r²SCAN+rVV10 predicts that Ag2BaSiSe2S2 (C2, No. 5) has a cell volume per atom of 24.2 Å³/atom. DFT-HSE06 gives La3AgMn4O12 (P2) a theoretical energy gap for one spin direction of 3.63 eV.